formula & functional & remark & result \\
\hline
β-Al0.5Ga1.5O3/β-Al0.75In0.5Ga0.75O3 on β-Ga2O3(−201) & a dielectric-dependent hybrid with spin–orbit coupling & this method failed a lab check: barrier for holes & hole barrier from the first layer into the second -0.311 eV \\
tetragonal barium titanate (100)/tetragonal germanium dioxide (100) heterostructure & r²SCAN+rVV10 with HSE06 band edges & - & valence offset (film less substrate) 0.844 eV; conduction offset (film less substrate) 0.378 eV \\